DFT results

- RbK2NaCl4 (P2/m): PBEsol polycrystalline shear wave velocity 2.079 km s⁻¹, θ_D^el 222.8 K
- Fe3Ti2Si (P-3m1): PET-OMAD-S (machine-learned potential) polycrystalline shear wave velocity 4.126 km s⁻¹, θ_D^el 604.0 K
- Pd2AlGaTe8 (P-1): PET-OMat-S (machine-learned potential) polycrystalline shear wave velocity 1.696 km s⁻¹, θ_D^el 190.6 K
- KNa2POS3 (Cm): HSE06 polycrystalline shear wave velocity 2.351 km s⁻¹, θ_D^el 277.1 K
- CsLuScF7 (Amm2): SevenNet-0 (machine-learned potential) polycrystalline shear wave velocity 2.652 km s⁻¹, θ_D^el 347.7 K
- In2Al5As7 (I-4m2): PBEsol polycrystalline shear wave velocity 2.841 km s⁻¹, θ_D^el 325.6 K
- Ni3RhZr8 (P422): SevenNet-l3i5 (machine-learned potential) polycrystalline shear wave velocity 1.294 km s⁻¹, θ_D^el 164.6 K
- Cd6STe5 (C222): PBEsol polycrystalline shear wave velocity 1.587 km s⁻¹, θ_D^el 166.7 K
- Co3PtAl4 (R3): PET-OMat-S (machine-learned potential) polycrystalline shear wave velocity 3.032 km s⁻¹, θ_D^el 430.7 K
- MgYCuAsP (Cm): PBEsol polycrystalline shear wave velocity 2.961 km s⁻¹, θ_D^el 365.2 K
- MgAlInSe4 (Imma): PBEsol polycrystalline shear wave velocity 2.169 km s⁻¹, θ_D^el 251.8 K
- GaAl6P7 (R3m): PBEsol polycrystalline shear wave velocity 4.231 km s⁻¹, θ_D^el 513.0 K
- Sn4P5N3 (R3): PET-OMAD-S (machine-learned potential) polycrystalline shear wave velocity 2.840 km s⁻¹, θ_D^el 367.1 K
- Cu2ZnIn2Se3S2 (Cm): PBEsol polycrystalline shear wave velocity 2.168 km s⁻¹, θ_D^el 257.2 K
- Mo3Cu (P2/m): PBEsol polycrystalline shear wave velocity 2.771 km s⁻¹, θ_D^el 380.6 K
- Co5Al4Ge (P4/mmm): PBEsol polycrystalline shear wave velocity 3.741 km s⁻¹, θ_D^el 552.3 K